Simulation summary

compound; symmetry; case; method; remark; isotropic ²⁹Si hyperfine coupling a [MHz]; axial ²⁹Si hyperfine coupling b (A∥ = a + 2b) [MHz]
4H-SiC; -; O(C)-C(Si), 4H polytype, charge +1, spin 1/2, on the hexagonal site of C and the quasi-cubic site of Si, about Cs symmetry, nucleus: Si with 4 C at 1.87 to 1.91 Å, 2.67 Å from the atom with the most spin, mean of 2 alike; HSE06; the isotropic part lacks core polarization; -71.5; -4.45
diamond cubic Si; Fd-3m; Au on Si's site next to interstitial Cr, charge -1, spin 2, about Cs symmetry, nucleus: Si with 3 Si at 2.34 to 2.36 Å, 1 Au at 2.48 Å and 1 Cr at 2.68 Å, 2.68 Å from the atom with the most spin, mean of 2 alike; DD-PBE0 on HSE06 geometries; "sensitive to the k-mesh; the isotropic part lacks core polarization"; 26.0; 3.25